First-principles data

wurtzite AlN alloyed with In at 50% of the cation sites, stress-free, one quasi-random Al24In24N48 cell | DFT-LDA (remark: not checked against measurements) | lattice parameter a 3.290 Å | lattice constant c 5.308 Å